First-principles data

PBEsol on r²SCAN geometries predicts that Ga_i migration in hexagonal niobium disilicide [P6_222, #180] (remark: not checked against measurements) has a diffusion barrier along [001] of 0.56 eV, a migration barrier in all three dimensions of 0.56 eV and a solution energy at the highest saddle point, relative to bulk Ga of 4.13 eV.
r²SCAN gives Pd_i migration in alpha-beryllium oxide (path: the lowest for long-range travel within one plane, charge 0) (remark: not checked against measurements) an activation barrier for hopping of 0.62 eV, a ΔV_m (> 0 if the migration barrier rises under compression) of 1.4 Å^3, a strain derivative of the migration barrier for biaxial strain in the (001) plane (tensile positive) of -15 meV/%, a smallest signed change in migration barrier per unit tensile strain over all orientations, uniaxial stress along [100] of -41 meV/% and a max. dE_m/dε over orientations (uniaxial stress ∥ [100], tensile ε > 0) of 48 meV/%.
r²SCAN gives diffusion of the interstitial C along the (101) twin boundary in C54 TiSi2 (with a the shortest axis and c the longest) (remark: not checked against measurements) a diffusion barrier along [010] of 2.24 eV, a diffusion barrier along [-101] of 2.14 eV, a migration barrier along the easiest direction, referenced to bulk of 1.17 eV and a migration barrier in the easiest direction minus the bulk's, plus the segregation energy of 0.12 eV.
r²SCAN gives diffusion of the Si self-interstitial in bulk Pnma NiSi (remark: this method missed its lab check; the defect's lowest form includes an antisite, and might come apart) a barrier to migration of 1.15 eV.
HSE predicts that Cl migration by the vacancy mechanism in rutile GeO2 [P42/mnm] (path: the lowest for long-range travel, on O's site, paired with a vacancy of O, charge +3) (remark: the pair may not be bound; not checked against measurements) has an activation barrier for hopping of 1.86 eV.
optB86b-vdW on r²SCAN geometries gives Mn_i migration in hexagonal tantalum diboride [P6/mmm, #191] (remark: not checked against measurements) a migration barrier within the (001) plane of 2.52 eV, a migration barrier in all three dimensions of 3.13 eV, a solution energy at the highest saddle point, relative to bulk Mn of 7.52 eV, an energy cost of the true interstitial over the most stable form, where it replaces a host atom on its site of 2.35 eV and an E_m for the direct interstitial mechanism, solute never residing on a host site of 0.17 eV.
RPBE on r²SCAN geometries gives vacancy-mediated migration of Li in cubic nickel disilicide [Fm-3m, #225] (Si-site substitutional–vacancy pair, vacancy also on the Si site) (remark: not checked against measurements; an upper bound; activation energies built on it missed their lab check) a migration barrier in all three dimensions of 1.24 eV and an E_saddle,max (solute hops) − E_min (solute–vacancy pair) of 0.60 eV.
GGA-PBEsol predicts that In_i migration in bixbyite scandium oxide (path: the lowest for long-range travel, charge +3) (remark: not checked against measurements) has an activation barrier for hopping of 1.31 eV.
RPBE gives diffusion of the pair of substitutional C and a vacancy on Si sites along the coincidence interface of tetragonal MoSi2(110) with Ta-terminated WC-type TaN(0001) (matched at 4:9 surface cells, rotated by 0.1°, TaN strained by 2.8% and 2.5%) (remark: the same calculation in r2SCAN missed its lab check; an idealized interface) a diffusion barrier along [-111] of 2.37 eV, an E_m in the plane, perpendicular to [-111] of 2.37 eV and a migration barrier along the easiest direction, referenced to bulk of 1.01 eV.
optB86b-vdW on r²SCAN geometries predicts that vacancy-mediated migration of Pd in hexagonal molybdenum phosphide [P-6m2, #187] (P-site substitutional–vacancy pair, vacancy also on the P site) (remark: not checked against measurements; activation energies built on it missed their lab check) has a migration barrier within the (001) plane of 1.71 eV, an upper bound on the migration barrier for three-dimensional diffusion of 3.90 eV and an E_saddle,max (solute hops) − E_min (solute–vacancy pair) of 1.28 eV.
PBEsol on r²SCAN geometries predicts that vacancy-mediated migration of W in cubic IrAl [Pm-3m, #221] (Ir-site substitutional–vacancy pair, vacancy also on the Ir site) (remark: not checked against measurements; a structure wasn't relaxed in its final electronic state; an upper bound; activation energies built on it missed their lab check) has a migration barrier in all three dimensions of 4.80 eV and an E_saddle,max (solute hops) − E_min (solute–vacancy pair) of 4.30 eV.
RPBE predicts that a single Mo adatom on the Si-terminated C11b MoSi2(001) surface (without reconstruction, thermodynamically most stable termination) (remark: the same calculation in r2SCAN missed its lab check on pure metals' adatoms; its lowest form is Mo on Si's site plus Si adatom; this ideal face wouldn't be stable in equilibrium) has a saddle-point energy for migration relative to the initial site of 1.00 eV, a migration barrier counted from the lowest metastable state on its path of 0.49 eV and a saddle-point energy relative to the unreconstructed defect of 0.40 eV.
r²SCAN gives diffusion of the interstitial H along the coincidence interface of Si-terminated CoSi2(111) with bcc Ta(110) (5:8 coincidence cell, rotation angle 24.7°, Ta strained by 0.5% and -1.5%) (remark: this method missed its lab check; an idealized interface; the defect probably lies lower away from the interface) a diffusion barrier along [-101] of 0.29 eV, a diffusion barrier along [1-21] of 0.29 eV, a migration barrier along the easiest direction, referenced to bulk of 0.08 eV and a migration barrier in the easiest direction minus the bulk's, plus the segregation energy of -0.97 eV.
r²SCAN gives vacancy-mediated migration of K in cubic Mo3Al [Pm-3n, #223] (Mo-site substitutional–vacancy pair, vacancy also on the Mo site) (remark: not checked against measurements; activation energies built on it missed their lab check) a diffusion barrier along [010] of 4.83 eV, an upper bound on the migration barrier for three-dimensional diffusion of 5.46 eV and an E_saddle,max (solute hops) − E_min (solute–vacancy pair) of 4.83 eV.
r²SCAN gives vacancy-mediated migration of Cd in cubic tantalum carbide [Fm-3m, #225] (C-site substitutional–vacancy pair, vacancy also on the C site) (remark: not checked against measurements; activation energies built on it missed their lab check) a migration barrier in all three dimensions of 3.12 eV and an E_saddle,max (solute hops) − E_min (solute–vacancy pair) of 2.91 eV.
HSE predicts that Fe_i migration in anatase titanium dioxide (path: the lowest for long-range travel, charge +3) (remark: not checked against measurements) has an activation barrier for hopping of 0.80 eV and a ΔV_m (> 0 if the migration barrier rises under compression) of 0.3 Å^3.
PBEsol on r²SCAN geometries predicts that interstitial vanadium diffusion in cubic niobium carbide [Fm-3m, #225] (remark: not checked against measurements; the ideal crystal is unstable in this method) has a migration barrier in all three dimensions of 0.94 eV and a solution energy at the highest saddle point, relative to bulk V of 7.42 eV.
r²SCAN gives Co migration by the vacancy mechanism in ZrSi2 [Cmcm] (on Si's site, paired with a vacancy of Si, axes c < a < b) (remark: not checked against measurements; activation energies built on it missed their lab check) a diffusion barrier along [001] of 2.01 eV, an upper bound on the migration barrier within the (010) plane of 2.29 eV, an upper bound on the migration barrier for three-dimensional diffusion of 2.47 eV and an E_saddle,max (solute hops) − E_min (solute–vacancy pair) of 2.01 eV.
r²SCAN predicts that vacancy-mediated migration of K in tetragonal Ti2CN [I4_1/amd, #141] (ordered alloy, substitutional on the Ti site, paired with a Ti vacancy) (remark: not checked against measurements; activation energies built on it missed their lab check) has a migration barrier in all three dimensions of 4.59 eV and an E_saddle,max (solute hops) − E_min (solute–vacancy pair) of 2.66 eV.
PBEsol on r²SCAN geometries predicts that Re migration by the interstitial mechanism in IrSi [Pnma] (axes b < a < c) (remark: not checked against measurements) has a diffusion barrier along [010] of 1.91 eV, a migration barrier in all three dimensions of 2.42 eV and a solution energy at the highest saddle point, relative to bulk Re of 5.15 eV.
PBEsol on r²SCAN geometries predicts that Ir_i migration in tetragonal Nb4N3 [I4/mmm, #139] (remark: not checked against measurements) has a migration barrier within the (001) plane of 3.36 eV, an upper bound on the migration barrier for three-dimensional diffusion of 4.25 eV and a solution energy at the highest saddle point, relative to bulk Ir of 8.06 eV.
RPBE on r²SCAN geometries predicts that vacancy-mediated migration of Ta in cubic ruthenium monosilicide [Pm-3m, #221] (Ru-site substitutional–vacancy pair, vacancy also on the Ru site) (remark: not checked against measurements; an upper bound; activation energies built on it missed their lab check) has a migration barrier in all three dimensions of 3.05 eV and an E_saddle,max (solute hops) − E_min (solute–vacancy pair) of 2.30 eV.
RPBE on r²SCAN geometries predicts that Ta migration by the vacancy mechanism in RuTi [Pm-3m] (starting from Ta on Ru's site and a vacancy of Ru, whose lowest pair has Ta moved to Ti's site) (remark: not checked against measurements; an upper bound; activation energies built on it missed their lab check) has a migration barrier in all three dimensions of 3.63 eV and an E_saddle,max (solute hops) − E_min (solute–vacancy pair) of 1.88 eV.
optB86b-vdW on r²SCAN geometries predicts that Rh_i migration in hexagonal tantalum nitride [P-62m, #189] (remark: not checked against measurements) has a diffusion barrier along [001] of 2.52 eV, an upper bound on the migration barrier for three-dimensional diffusion of 3.24 eV, an energy cost of the true interstitial over the most stable form, where it replaces a host atom on its site of 0.84 eV and an E_m for the direct interstitial mechanism, solute never residing on a host site of 1.67 eV.